Rh(100) with adsorbed CH₂CHC / rev-vdW-DF2 / net QTAIM charge on the adsorbate: -0.38 e / adsorption-induced work function shift Δφ for a surface area of 1.16 nm² per adsorbate: -0.40 eV / largest harmonic frequency of the adsorbed species: 3107 cm-1
bare GaN (11-20) surface, reaction Zn(C2H5)2(g) → ZnC2H5* + C2H5* (dissociative adsorption; ZnC2H5 goes to the N atom and C2H5 to the Ga atom) at two bonded surface atoms (bare Ga and bare N), computational cell spanning 1.14 nm^2 / HSE06-D3(BJ)//r2SCAN+rVV10 (remark: its k-points omit Γ, so the gap may be too wide) / calculated thin-slab band gap with surface states for the starting surface: 3.96 eV / slab HOMO energy vs. vacuum before reaction: -6.65 eV / slab LUMO energy relative to vacuum before the reaction step: -2.69 eV / calculated gap between the highest occupied and lowest unoccupied levels of the thin slab bearing the adsorbed products (surface states included): 3.44 eV
H-covered Si(110) (one H on each first-layer Si) after incorporating 4.8 HF units per nm² of surface, recoil ejection of SiF3 from the surface, center-of-mass impulse on SiF₃ along the outward normal, with its Si atom 1.43 Å below the highest atom and 1 Si-Si bond to the substrate, cell area 1.25 nm², T = 0 K / DFT-r2SCAN (remark: this method missed its lab check on differences between elements' cohesive energies) / ΔE for removal of neutral SiF₃ to infinity (all atoms frozen): 3.16 eV
iridium (111) surface, bare before adsorption, with 5.2 × 10¹⁴ O atoms/cm² adsorbed, removal of one surface atom as Ir(g), in-plane supercell area: 0.76 nm2 / RPBE//r2SCAN+rVV10 (remark: not checked against measurements; an upper bound) / E_rem, lowest value among the sites found, any ligands sourced from the surface: 7.18 eV
uncovered (110) surface of SnO₂ with the rutile structure, ordered monolayer of the amine C12H27N (R-NH2 → RNH2*, R = dodecyl) / rev-vdW-DF2 (remark: this kind of calculation missed its lab check; sensitive to the slab's thickness; at one density or more, not every molecule is bonded to the surface) / molecular areal density of lowest energy per molecule (candidates 2.33, 3.11 and 4.66): 2.33 molecules/nm²
polar orthorhombic HfO₂ (Pca2₁), N_O–Sc_Hf center, charge +3, spin 1/2, on the O site with 3 Hf at a mean 2.10 Å, about C1 symmetry, nucleus: N with 2 O at 1.34 to 1.35 Å, 1 Sc at 2.29 Å and 1 Hf at 2.30 Å, part of the defect and with the most spin / DFT-HSE06 (remark: the electron may be partly the host's own) / isotropic part of the nitrogen-14 hyperfine tensor: 32.8 MHz / dipolar hyperfine coupling T of ¹⁴N (A∥ = A_iso + 2T): 35.1 MHz / C_Q(¹⁴N): 4.62 MHz / η_EFG: 0.30 / integrated spin magnetization in the atom's Voronoi volume: 0.572 electrons / s contribution to the site's PAW-sphere spin magnetisation: 0.018 electrons
amorphous ternary oxide containing gallium and zinc in a mole ratio of 1 to 1, O atom (bonded to 2 Ga and 1 Zn; 3.01 Å from the defect) at an O vacancy holding two H (charge 0; as two H on metals; the missing O was bonded to 2 Ga and 1 Zn; nearest metals Ga at 1.8 Å, Ga at 2.1 Å, Zn at 2.1 Å, Ga at 3.5 Å and Zn at 3.7 Å) / HSE06 on r2SCAN geometries (remark: such values missed their lab check; a learned potential made the glass) / ¹⁷O C_Q: 6.66 MHz
4H-SiC (P63mc), Al on Si's site next to interstitial F, 4H polytype, charge 0, on the Si site with 4 C at 1.88 to 1.89 Å, atom: Al with 1 F at 1.72 Å, 3 C at 1.92 to 1.95 Å and 3 Si at 2.62 to 2.64 Å, part of the defect / PBEsol ΔSCF on r2SCAN geometries (remark: such values missed their lab check, which had only other elements) / Al 2p core-level shift with respect to Al_Si in the -1 charge state: 1.16 eV
a bilayer of SnSSe (Se-Sn-S from the bottom) on GaSe in AbbA BaC stacking, sites lettered from the bottom, anions in capitals, strained to a common lattice / r2SCAN+rVV10 (remark: not checked against measurements) / VBM relative to the vacuum level above (at 0.21 of the way from Γ to K): -6.319 eV / contribution of layer 1 from the bottom to the valence band maximum: 89 % / contribution of layer 2 from the bottom to the valence band maximum: 11 % / conduction band edge at M with respect to the vacuum level above the slab: -5.421 eV / CBM weight on layer 1 from the bottom: 3 % / CBM weight on layer 2 from the bottom: 97 %
C diffusion along the coincidence interface of Mo(110) with two sheets of graphene, matched at 16:22 surface cells, rotated by 6.2°, graphene strained by -0.1% and -2.6% / RPBE+D4 (remark: the same calculation in r2SCAN missed its lab check; an idealized interface; some host atoms leave their sites in the lowest form; its electronic state is unsure; its dispersion energy is unsure) / energy of the C interstitial relative to the lowest-energy C configuration there: 0.00 eV
interstitially incorporated W in amorphous Zr₂Al₂O₇, defect charge 0, ensemble average over cells / DD-PBE0 on r2SCAN geometries (remark: not checked against measurements; a learned potential made the glass; an electronic state is unsure; a lower path may be missing) / effective migration barrier over 10 Å, measured from the lowest site: 3.56 eV
bulk YF3 (Pnma), etch reaction YF3(s) + 3 HI(g) → YI3(g) + 3 HF(g) / r2SCAN+rVV10 / ΔE_overall per atom removed: 5.07 eV
step cyclo[C(CH₃)(SiH₂)CHCHCHCH]* → (C5H4CH3)* + SiH₂* on Si-terminated HfSi(210) (axes b < c < a) / r2SCAN+rVV10//rev-vdW-DF2 (remark: not checked against measurements) / reaction energy for separately adsorbed reactants and products: -0.85 eV
monoclinic ZrO2 (P21/c), As on O's site, on the O site with 4 Zr neighbours at a mean 2.21 Å, net spin 1 μB at charge +4 and 0 μB at charge +3 / DFT-HSE06 (remark: it has rearranged away from the named sites; one charge is never the lowest (negative U)) / (4+/3+) CTL above the VBM: 1.66 eV / (4+/3+) CTL below the CBM: 3.63 eV
bilayer of a-HfO₂ on top of a-InGaZnO₄, In atom (bonded to 4 O at 2.03 to 2.12 Å; 4.8 Å from the defect's centre; 5.6 Å into the amorphous InGaZnO4 from the other interface) at an O vacancy with added 2 H (charge +4; 5.5 Å into the amorphous InGaZnO4 from the interface) in a stack / PBEsol ΔSCF on HSE06 geometries (remark: atoms' shifts narrowly missed their lab check; one small model of the interface; includes a wider rearrangement of the stack; atoms move off their sites; the passivant doesn't stay bonded at the defect) / In 3d XPS peak shift toward higher binding energy from the average position inside the amorphous InGaZnO₄ before the defect is introduced: 0.87 eV / initial-state part of ΔE_B(In 3d) w.r.t. the mean E_B of interior sites in amorphous InGaZnO₄ with the defect absent: 0.97 eV / final-state term in ΔE_B(In 3d), taking the interior mean of the defect-free amorphous InGaZnO₄ as zero: -0.10 eV
MgZnO₂ (Pmc2₁) with 6.25% Ga substitution for Mg (1.3×10²¹ cm⁻³), ordered alloy supercell, periodic charge-neutral doping, pristine r2SCAN lattice constants, SOC not included / TASK on r2SCAN geometries (remark: not checked against measurements) / Fermi level relative to the conduction band minimum of the undoped host at the same electron concentration with a jellium background: 1.032 eV
wurtzite ZnO (P6₃mc), Si_Zn–V_O center, M_tot = 1 μ_B at q = +3, M_tot = 0 μ_B at q = +2 / DFT-HSE06 (remark: one charge is never the lowest (negative U); the pair isn't bound at some charges; such barriers missed their lab check, and real ones can be far lower) / Marcus barrier for conduction-band electron capture by the +3 charge state: 0.03 eV / ΔE_b for hole capture, q = +2 (classical, from potential energy curves along the configuration coordinate): 0.01 eV / Marcus barrier height for hole trapping at the defect with charge +2: 0.01 eV
splitting of SiHN(CH₃)₂* into N(CH₃)₂* and SiH* on the (010) face of NiSi terminated by nickel and silicon (b the shortest axis, c the longest) / RPBE//rev-vdW-DF2 / E_a from the adsorbed reactant: 0.22 eV
Ga–N bond cleavage in Ga(NH₂)₂(NH₃)-NHGa(NH₂)₂(NH₃) (a cluster model of GaN) by F⁻ in aqueous solution, 3 extra explicit H2O, [etchant] = 1 M, incoming ligand coordinates to the metal first / r2SCAN-D4/SMD//B3LYP-D4 (remark: this method missed its lab check; the metal has fewer neighbors than in many solids, so may react far more easily than its film; the metal may hold too few waters; ωB97M-V's barriers on metals are below measured ones; forms with a further bridge, which can be much lower, were left out) / ΔG‡(25 °C, largest rise from reactants or any earlier minimum): 52.8 kJ mol⁻¹ / common logarithm of the transition-state theory (TST) rate per bond per second in 1 molar etchant at 25 °C: 3.5
MoS₂, S primary knock-on atom (PKA), 2H form, one trajectory with 15.7 eV transferred to an atom bound to 3 molybdenum atoms, supercell of 150 atoms at 0 K on the r2SCAN+rVV10 lattice, initial momentum approx. 3° off [10-10] and 65° off the direction toward a bonded neighbour, its line passing 1.4 Å from the Mo site 3.7 Å further on / r2SCAN molecular dynamics / kinetic energy of the primary knock-on atom at 442.45 fs: 0.05 eV
amorphous ternary oxide containing indium and gallium in a mole ratio of 1 to 1, Ga atom (bonded to 4 O; 3.95 Å from the defect) at an O vacancy holding one H (charge -1; as H on metal; the missing O was bonded to 3 In and 1 Ga; nearest metals In at 1.6 Å, Ga at 1.7 Å, In at 2.4 Å, In at 2.4 Å and Ga at 3.6 Å) / HSE06 on r2SCAN geometries (remark: such values missed their lab check; a learned potential made the glass; metals trap two of the electrons, and in HSE06 such forms are almost never as stable as charge +1) / ⁷¹Ga QCC (C_Q): 17.0 MHz
ZrN (Fm-3m), B trapped at a vacancy of Zr / r2SCAN+rVV10 on rescaled r2SCAN geometries (remark: not checked against measurements) / common logarithm of the vacancy content per matrix atom that puts half of the B in B–vacancy complexes at 100 °C: -18.9 / common logarithm of the vacancy content per matrix atom that puts half of the B in B–vacancy complexes at 400 °C: -10.6 / common logarithm of the vacancy content per matrix atom that puts half of the B in B–vacancy complexes at 800 °C: -6.7
gaseous MoHI5 / ωB97X-D3(BJ) / molecular dipole moment: 1.92 D
amorphous In-Zn oxide (In:Zn = 2:1), Zn atom (bonded to 4 O; 4.00 Å from the defect) at an O vacancy holding one H (charge +1; as H on metal; the missing O was bonded to 4 In; nearest metals In at 2.1 Å, In at 2.2 Å, In at 2.4 Å, In at 2.8 Å and Zn at 3.7 Å) / DFT-r2SCAN (remark: such values missed their lab check; a learned potential made the glass; the structure isn't a minimum in HSE06) / ⁶⁷Zn NMR quadrupolar coupling parameter C_Q: 21.3 MHz / quadrupolar asymmetry: 0.32